Simulation summary

We ran rev-vdW-DF2 on the reaction Mo(CH2CHCH2)Cp(CO)2* → MoCp(CO)2* + CH2CHCH2* on Mo(321) precovered with 1.8 CH2CHCH2 per nm² (slab area 1.67 × 10⁻¹⁴ cm² per cell) (remark: this method missed its lab check on clean surfaces' barriers; the layer rearranges into a higher form than its reference, and a lower one may exist; an adsorbate's ring lies on the surface, and has nearly left its metal; the barrier may be far too high, as the path may not begin at the reactant's lowest pose; the search may have missed a lower arrangement of the layer; the saddle is mainly another motion than the bond's breaking) and found that its transition-state energy relative to the adsorbed reactant is 1.05 eV.
We ran r²SCAN+rVV10//rev-vdW-DF2 on the reaction Ru(C2H5)Cp(CO)2* → Ru(C2H5)Cp(CO)* + CO* on Ru(0001) precovered with 10.1 O per nm² (slab area 1.59 × 10⁻¹⁴ cm² per cell) (remark: the same calculation in rev-vdW-DF2 missed its lab check on clean surfaces' barriers) and found that its transition-state energy relative to the adsorbed reactant is 0.03 eV and its difference in gas-referenced transition-state energy between the covered and clean surfaces (covered − clean) is 1.41 eV.
We ran r²SCAN+rVV10//rev-vdW-DF2 on HCOOH* → HCOO* + H* on Ir(111) precovered with 2.9 PF<sub>3</sub>/nm² (slab area 1.03 × 10⁻¹⁴ cm² per cell) (remark: the same calculation in rev-vdW-DF2 missed its lab check on clean surfaces' barriers) and found that its transition-state energy relative to the adsorbed reactant is 0.40 eV, its transition-state energy relative to the separately adsorbed products is 1.12 eV and its difference in gas-referenced transition-state energy between the covered and clean surfaces (covered − clean) is -0.02 eV.
We ran RPBE//rev-vdW-DF2 on the reaction Rh(acac)(cod)* → Rh(acac)* + cod* on Rh(111) precovered with 4.5 C2H5 per nm² (1.57 nm² cell, acac: acetylacetonate, cod: 1,5-cyclooctadiene) (remark: the reactant is unbound in this method, so this means little) and found that its transition-state energy relative to the adsorbed reactant is 3.41 eV.